Simulation summary

DFT (r2SCAN) predicts that AcCmZr2O7 (Imma) has a hole effective mass along a of 6.5 m₀, a hole effective mass along [001] of 7.0 m₀ and a hole effective mass along the b axis of 14 m₀.
DFT (r2SCAN) predicts that RuFeYP2 (I-4m2) has a 400–700 nm absorption cross section per volume of a sphere in water in the small-particle limit of 15 μm²/μm³ and a 700–1350 nm absorption cross section per volume of a sphere in water in the small-particle limit of 6.4 μm²/μm³.
r²SCAN+rVV10 predicts that Y4SiPTe2 (P2/m) has an ε″ (interband, 0.5 eV) of 1.1, an ε″ (interband, 0.75 eV) of 0.41, an ε″ (interband, 1 eV) of 0.89, an ε″ (interband, 1.25 eV) of 2.8, an ε″ (interband, 1.5 eV) of 7.0 and an ε″ (interband, 2 eV) of 9.0.
r²SCAN + spin-orbit coupling predicts that LiGaS2O8 (C2/m) has a spin splitting ΔE_VB of 0.00 meV, a coefficient α of the SOC-induced valence-band spin splitting of 0.00 eV Å, a spin splitting of the conduction band of 0.00 meV and a SOC-induced spin-splitting parameter α (conduction band) of 0.00 eV Å.
DFT (r2SCAN) gives Sb-121 Moessbauer spectrometry of Pd6Sb2Se (P-62m) a Sb Mössbauer isomer shift with respect to InSb of 0.73 mm/s, an antimony nuclear quadrupole coupling e²Qq of -7.07 mm/s, an electric field gradient V_zz at Sb of 16.1 ×10²¹ V/m² and an EFG asymmetry parameter η at the Sb site of 0.00.
DFT (r2SCAN) predicts that Zn2CuFe (R-3m) has a closest Cu–Zn contact distance of 2.59 angstrom and a closest Fe–Zn contact distance of 2.62 angstrom.
r²SCAN+U gives Li3WO4 (P-1) a ΔE_f of -2.3 eV atom⁻¹.
DFT (r2SCAN) predicts that MgAg5Al2 (I4/mmm) has a real part ε_1 of the complex permittivity for 633 nm light of -8.1 and an ε_2 at 633 nm of 21.